DFT results

With PBEsol, we obtain for LaSrGe4 [I-4m2] a min. optical phonon freq. at Γ (imag. as negative) of 40.00 cm-1, a ρph(300 K) in the ab plane of 93.96 μΩ-cm, a c-axis electron-phonon resistivity at 300 K of 77.04 μΩ-cm, an e-ph coupling constant of 1.005 and an electron mean free path (EMFP) at 300 K of 2.623 nm. With BLYP, we obtain for CrMgO2 [P4/mmm] (remark: not the ground state) a V/N of 10.3 A^3/atom. With PBEsol, we obtain for half-Heusler BiCoZr (+2% axial strain in the [110] direction) a V/N of 19.5 A^3/atom. With PBEsol, we obtain for CdCaNH [P6_3mc] a bulk modulus K of 65 GPa. With LDA, we obtain for PtPd2V [P4/mmm] (-2.4% equibiaxial strain in (100)) a computed band gap Eg of 0.00 eV. With PBEsol, we obtain for KN3 [R-3m] a C13 of 16.76 GPa, a C33 of 52.13 GPa, a C44 of 2.35 GPa, a Voigt-Reuss-Hill Poisson ratio ν_VRH of 0.390, a longitudinal wave velocity of the polycrystalline aggregate of 3.805 km/s and an aggregate shear-wave velocity VS of 1.615 km/s. With LDA, we obtain for K2HgPbO4 [P2/m] a V/N of 15.0 A^3/atom. With r2SCAN, we obtain for Zn3Se2Te [C222] a computed band gap Eg of 0.66 eV. Calculations on Zr3S4Te2 [P3m1] (-2% equibiaxial strain in (0001)) with rVV10 yield a density of states within about 0.2 eV of the Fermi energy of 0.303 states/eV per atom, a strain energy per atom of 8.150 meV per atom and an average in-plane stress (σxx + σyy)/2 (tensile > 0) of -2.342 GPa. Calculations on InAuBaGe2 [I4mm] with LDA yield a formation energy per atom of -0.52 eV atom⁻¹. With PBEsol, we obtain for AlMn2LaMg [F222] a density of states within about 0.4 eV of the Fermi energy of 0.968 states/eV per atom, a spin polarization around the Fermi energy of -0.38 % and a largest local magnetic moment (spin contribution) of 1.009 μB. Calculations on GeSb2STe3 [R3m] with r²SCAN+rVV10 yield a computed lowest direct bandgap of 0.302 eV. Calculations on TaNi2 [I4/mmm] with HSE06 yield a formation energy per atom of -0.32 eV atom⁻¹. With RS-DDH, we obtain for Zn2SSe [P3m1] a computed band gap Eg of 2.69 eV. With r2SCAN, we obtain for AlIn3As2Sb2 [Cmm2] a computed band gap Eg of 0.29 eV. Calculations on BaTiRhP2 [F222] with r²SCAN-L yield a V/N of 20.8 A^3/atom.